Calculated properties

Compound	Space group	Case	Method	Remark	Result	observed
Sc3NiCu2	Cmmm	-1.5% biaxial strain in the (001) plane	PET-OMat-S (machine-learned potential)	-	lowest optical phonon frequency at Γ (imaginary shown as negative) 49.56 cm⁻¹	-
Al3 As2 Ga1 P2	Amm2	+1.6% uniaxial strain along [100]	DFT (PBEsol)	-	lowest optical phonon frequency at Γ (imaginary shown as negative) 73.77 cm⁻¹	-
La3 O1 Sn1	Pm-3m	-	AM05	-	lowest optical phonon frequency at Γ (imaginary shown as negative) 97.94 cm⁻¹	-
Na1 Sc1 Te2	P-421m	-	DFT (PBEsol)	-	lowest optical phonon frequency at Γ (imaginary shown as negative) -59.70 cm⁻¹	-
GaAlAs2	C2/m	-	DFT (r2SCAN)	-	lowest optical phonon frequency at Γ (imaginary shown as negative) 58.02 cm⁻¹; isotropic average of the lattice thermal conductivity tensor at room temperature 29.78 W/m-K; direction-averaged lattice contribution to the thermal conductivity at room temperature with every element isotopically pure 30.23 W/m-K	Al0.5Ga0.5As (alloy, F-43m): thermal conductivity 11 W/(m K) (alloy)
Y2ScGaN4	R3m	-	PET-OMAD-S+D3(BJ) (machine-learned potential)	-	lowest optical phonon frequency at Γ (imaginary shown as negative) 89.94 cm⁻¹; isotropic average of the lattice thermal conductivity tensor at room temperature 5.939 W/m-K; in-plane (⊥ c) lattice thermal conductivity at room temperature 7.254 W/m-K; direction-averaged lattice contribution to the thermal conductivity at room temperature with every element isotopically pure 5.955 W/m-K	-
F5 Fr2 Rh1	P4/mmm	-3% biaxial strain in the (001) plane, other dimensions held	DFT (r2SCAN)	-	lowest optical phonon frequency at Γ (imaginary shown as negative) 48.44 cm⁻¹	-
Hg4 S2 Se1 Te1	I-4	-	DFT (r2SCAN)	-	lowest optical phonon frequency at Γ (imaginary shown as negative) 15.67 cm⁻¹	-
Mg3 N3 Ta1	Cmcm	-1% biaxial strain in the (100) plane	MACE-MPA-0 (machine-learned potential)	-	lowest optical phonon frequency at Γ (imaginary shown as negative) 48.86 cm⁻¹	-
Al1 Ba2 Nb1 O6	Fm-3m	-2.4% uniaxial strain along [111]	DFT (r2SCAN)	-	lowest optical phonon frequency at Γ (imaginary shown as negative) 138.6 cm⁻¹; mean clamped-ion dielectric constant 4.542; static refractive index n(0) averaged over directions 2.131; n_e − n_o -0.010	-
Bi2 Ca3	P-3m1	-	hybrid DFT (HSE06)	doubtful: it relaxed to a cell whose proportions differ from the given one's by over 8%	lowest optical phonon frequency at Γ (imaginary shown as negative) 58.14 cm⁻¹	-
As1 C2 Lu4 Sb1	P-6m2	-	PET-OMat-S (machine-learned potential)	-	lowest optical phonon frequency at Γ (imaginary shown as negative) 42.59 cm⁻¹	-